Calculated properties

We ran DD-RSH-CAM on ruthenium in an interstitial position in Ge4SeS3 (P-1, triclinic) (an ordered alloy) and found that its nearest-neighbor Ru-Ge distance (charge state +2) is 2.35 angstrom, its nearest-neighbor Ru-S distance (charge state +1) is 2.37 angstrom, its nearest-neighbor Ru-S distance (charge state 0) is 2.34 angstrom, its nearest-neighbor Ru-S distance (charge state -1) is 2.32 angstrom and its nearest-neighbor Ru-S distance (charge state -2) is 2.29 angstrom.